Calculated properties

hafnon (HfSiO4)
functional: r2SCAN
in-plane strain for the best match to the Si(001) substrate without symmetry breaking: 17.0 %
smallest commensurate supercell area on Si(001) with at most 2% strain: 148 Å²
misfit strain ε on Si(001) (optimal simple match with symmetry preserved): 17.0 %
ε_misfit on Si(001) (best simple lattice match): 15.9 %

tetragonal BaPbF4 in P4/mmm
functional: r2SCAN
in-plane strain for the best match to the Si(001) substrate without symmetry breaking: 10.1 %
smallest commensurate supercell area on Si(001) with at most 2% strain: 74 Å²
misfit strain ε on Si(001) (optimal simple match with symmetry preserved): 10.1 %
ε_misfit on Si(001) (best simple lattice match): 10.1 %

Y2Hf2O7 pyrochlore
functional: r2SCAN
in-plane strain for the best match to the Si(001) substrate without symmetry breaking: 4.1 %
misfit strain ε on Si(001) (optimal simple match with symmetry preserved): 4.1 %
ε_misfit on Si(001) (best simple lattice match): 4.1 %